Calculated properties

r²SCAN gives the (100) surface of Cu3Ga4Se8 in C2 a r2SCAN molecular adsorption energy of H2O of -0.94 eV.
r²SCAN gives the (0001) surface of Mg3Ti4N2 in P63/mmc a r2SCAN molecular adsorption energy of H2O of -0.40 eV.
r²SCAN gives a PbLaBi4OSe8(001) slab in Cm a r2SCAN molecular adsorption energy of H2O of -0.79 eV.
r²SCAN predicts that a TiSiS(001) slab in P4/nmm has a r2SCAN molecular adsorption energy of H2O of -0.44 eV.